Computed values

At the DFT (PBEsol) level, cubic GaTi<sub>3</sub>N<sub>4</sub> [#221] shows a longitudinal speed of sound in a polycrystal of 8.751 km/s, a transverse speed of sound in a polycrystal of 4.852 km/s and an elastic Debye temperature of 761.1 K.
At the PET-OMAD-S (machine-learned potential) level, cubic RhNbGe [#216] shows a longitudinal speed of sound in a polycrystal of 5.810 km/s, a transverse speed of sound in a polycrystal of 2.993 km/s and an elastic Debye temperature of 386.9 K.
At the SevenNet-l3i5 (machine-learned potential) level, cubic GaCoHfMg [#216] shows a longitudinal speed of sound in a polycrystal of 4.137 km/s, a transverse speed of sound in a polycrystal of 1.546 km/s and an elastic Debye temperature of 206.5 K.
At the DFT (PBEsol) level, NiPd3O4 [Fmmm] shows a longitudinal speed of sound in a polycrystal of 5.540 km/s, a transverse speed of sound in a polycrystal of 2.255 km/s and an elastic Debye temperature of 335.7 K.